| crystal | system | method | density of electronic states g(E) within roughly 0.2 eV on either side of the Fermi level [states/eV per atom] | spin polarisation near the Fermi level [%] | maximum spin magnetic moment on a single atom [μB] |
|---|---|---|---|---|---|
| Hf2VS4Se2 | nanosheet | DFT (PBE) | 0.493 | 88.76 | 1.142 |